Computed values

gallium mononitride, substitutional Cl on the N site (ClN), charge +2, no free-carrier scattering, 1e20 defects/cm³, averaged over directions | HSE06 (partly with r²SCAN force constants) + T-matrix and Boltzmann transport (remark: the same calculation in r2SCAN missed its lab check on dopants that give free carriers) | lattice thermal conductivity at 300 K (with only the defect's mass change) 226 W/(m K)
Ti2Ag (I4/mmm, #139), r2SCAN structure | r²SCAN + SOC + Boltzmann transport with a constant mean free path (remark: the same calculation in r2SCAN missed its lab check) | ordinary weak-field Hall coefficient at 295 K (negative if electron-like) (field along a) 0.919 ×10⁻¹⁰ m³/C | ordinary weak-field Hall coefficient at 295 K (negative if electron-like) (field along c) 1.96 ×10⁻¹⁰ m³/C | ordinary weak-field Hall coefficient at 295 K (negative if electron-like) (averaged over directions) 1.27 ×10⁻¹⁰ m³/C
In single atom + V_S(top) in free-standing 1T-SnS2 monolayer | rev-vdW-DF2 on r²SCAN+rVV10 geometries (remark: the same calculation in r2SCAN+rVV10 missed its lab check) | binding energy (at its deepest site, against the free atom, positive if bound) 2.58 eV | energy relative to the free atom (at the transition state for passing through) -0.37 eV | energy relative to an adatom on the pristine sheet (at its deepest site) -0.19 eV | energy relative to an adatom on the pristine sheet (at the transition state for passing through) 2.02 eV
gallium monoarsenide (F-43m, #216), Na interstitial at the (111) CTB, a rotation twin, charge +1, relative to its lowest site in the bulk on the polar fault's lower-energy side | r²SCAN (VASP) (remark: not checked against measurements; uncertain by about 0.005 eV from the potential step across the fault) | site energy (0.1 Å from the fault's middle towards the anion face, beside 3 As and 3 Ga) -0.434 eV | site energy (2.9 Å from the fault's middle towards the cation face, beside 4 Ga and 6 As) -0.015 eV | site energy (2.9 Å from the fault's middle towards the anion face, beside 4 As) 0.152 eV | site energy (3.7 Å from the fault's middle towards the anion face, beside 4 Ga and 6 As) -0.011 eV | site energy (3.7 Å from the fault's middle towards the cation face, beside 4 As) 0.156 eV | site energy (6.2 Å from the fault's middle towards the anion face, beside 4 As) 0.164 eV
reaction of adsorbed cyclo[C(CHCH2)CH(O)CHCHCHCH] with adsorbed O to adsorbed cyclo[C(CHCH)CH(O)CHCHCHCH] and OH on Ru(10-15) | harmonic transition-state theory on optB88-vdW//rev-vdW-DF2 (remark: the same calculation in rev-vdW-DF2 missed its lab check on barriers) | log10 of the forward rate constant in s⁻¹ (200 °C, per site at unit coverages) -4.8 | log10 of the forward rate constant in s⁻¹ (300 °C, per site at unit coverages) -1.8 | log10 of the forward rate constant in s⁻¹ (400 °C, per site at unit coverages) 0.4 | log10 of the backward rate constant in s⁻¹ (300 °C, per site at unit coverages) 1.7
amorphous Al2O3 with 7.2 OH/nm², tricarbonyl(cycloheptatriene)molybdenum adsorbed on a full inhibitor layer of ethanol (bound by EtOH + OH* → C2H5O* + H2O; 5.4 per nm²), less one molecule per cell,, 1.11 nm² cell | rev-vdW-DF2//r²SCAN+rVV10 (remark: not checked against measurements; one patch of a glass that a learned potential made; the slab has a lower form) | molecular adsorption energy (negative if bound) -0.84 eV
polar orthorhombic (Pca21) HfO2 with In on 6.25% of the cation sites and compensating vacancies on 1.56% of the O sites, (001) film at 0% biaxial strain, one quasi-random Hf30In2O63 cell, single domain, axis 1 the long one and 3 along the polarization as counted from fluorite | DFT (LDA) (remark: not checked against measurements) | elastic constant C44 90 GPa | elastic constant C55 91 GPa | elastic constant C66 127 GPa
Si0.5Ge0.5(100)-(2×1), with one Cl on each dimer atom versus amorphous SiO2 with 4.1 OH per nm², initial uptake of methylsilane with no inhibitor, precursor at 10 Pa | transition-state theory on HSE06-D3(BJ)//r²SCAN+rVV10 (no better than guessing on published processes) (remark: r2SCAN+rVV10 missed its lab check on sticking probabilities; first steps on ideal surfaces, not a film's selectivity; one patch of a glass that a learned potential made; the limits are for a further step that takes 1 s or no time; the slab has a lower form; this approach missed its lab check on selectivity) | lower limit of log10 of the uptake rate on Cl-terminated SiGe over that on SiO2 (400 °C) -7.6 | lower limit of log10 of the uptake rate on Cl-terminated SiGe over that on SiO2 (500 °C) -8.3 | lower limit of log10 of the uptake rate on Cl-terminated SiGe over that on SiO2 (600 °C) -8.8 | upper limit of log10 of the uptake rate on Cl-terminated SiGe over that on SiO2 (400 °C) 0.5 | upper limit of log10 of the uptake rate on Cl-terminated SiGe over that on SiO2 (500 °C) 0.5 | upper limit of log10 of the uptake rate on Cl-terminated SiGe over that on SiO2 (600 °C) 0.5
Cu3Pt (Pm-3m, #221), APB on (111), with a shift of 1/2[1-10] | PBEsol on r²SCAN geometries (remark: the same calculation in r2SCAN missed its lab check) | fault energy 54.9 mJ/m²
a regular Zn-O bond near the interface of amorphous HfO2 on amorphous InGaZn4O7, 0.2 Å into the amorphous HfO2 from interface 1, total charge 0, reaction: among the atoms of Zn-O + H2O, a step that breaks O-Hf and O-H and forms Ga-O, Zn-O, Zn-O, O-Hf and O-H | HISS (remark: one path at one site in one model; an end point may not be fully relaxed; the products have a lower arrangement; not checked against measurements) | energy of the final state relative to the neutral site alone and H2O in the gas 0.45 eV
bare Si(001) slab with the (2×1) reconstruction, band of the Ge-B stretch of BH2 bonded to two Ge (mixed with the skeletal bend at GeH bonded to B, Ge and two Si; the higher in wavenumber of 2 such; one mode per cell) at the reacting site after the step BH3(g) → BH2* + H* (at the two atoms of one dimer (bare Ge and bare Ge)), 2.4 nm² cell | r²SCAN+rVV10 (remark: not checked against measurements; this method's intensities are noisy on Si and Ge, and weak ones by twofold or more; the product may have lower forms) | infrared intensity (per cell, field normal to the surface) 0.0 km/mol
uncovered (110) face of molybdenum, Cl atom (in Cl3Ti; bonded to Ti, and to 2 Mo of the surface; Cl-Ti 2.46 Å, Cl-surface Mo 2.56 to 2.87 Å) of the adsorbed product of the step TiCl4 → TiCl3* + Cl*, coverage 0.89 per nm² | RPBE ΔSCF on r²SCAN+rVV10 geometries (remark: its lab check passed, but had no case like this; the product may have lower forms) | core-level Cl 2p3/2 binding energy (from the Fermi level, calibrated to one measured line) 199.26 eV
amorphous InGaZnO4 (cooled at 270 K/ps), Ga atom (with a share of the trapped electrons; neighbours O at 1.86, 1.87 and 1.90 Å; nearest metal Ga at 2.37 Å; 4.18 Å from the defect) at interstitial H (charge -1; as a hydroxyl; nearest metals Ga at 2.3 Å, Ga at 2.6 Å, In at 2.9 Å, Ga at 2.9 Å and Zn at 3.0 Å) | LAK on r²SCAN geometries (remark: such values missed their lab check; a learned potential made the glass; metals trap two of the electrons, and in HSE06 such forms are almost never as stable as charge +1; includes a lasting rearrangement of the glass; the sign means little, as η is near 1) | quadrupole coupling C_Q of ⁷¹Ga -17.2 MHz | field-gradient asymmetry η 0.85
Ge in place of one Ni atom in the top plane of the ferromagnetic Ni(100) surface | rev-vdW-DF2 (remark: this method missed its lab check on pure metals) | substitution energy (Ge taken from solid Ge, Ni returned to ferromagnetic solid Ni) -1.67 eV | segregation energy (from the like site 5.2 Å deep, negative if this site is favored) -0.78 eV
clean (110) facet of W, reaction HfCp(NMe2)3 → C11H22HfN3* + H* (by C-H scission; HfCp(NMe2)3 = (cyclopentadienyl)tris(dimethylamido)hafnium) at a full inhibitor layer of butyl(dimethylamino)dimethylsilane (bound by SiMe2(nBu)(NMe2) → SiC8H20N* + ½ H2; 2.0 per nm²), 1.48 nm² cell, gas at 10 Pa | transition-state theory on rev-vdW-DF2//r²SCAN+rVV10 (remark: not checked against measurements; with estimated vibrations) | Arrhenius activation energy of the reaction from the adsorbed state (250 °C) 1.49 eV | log10 of the rate constant of the reaction from the adsorbed state in s⁻¹ (250 °C) -6.2 | log10 of the reaction probability per collision (250 °C) -18.4
gaseous SnHF2, name: difluorohydridotin | ωB97M-V without VV10//ωB97X-D3(BJ) | dipole moment 3.48 D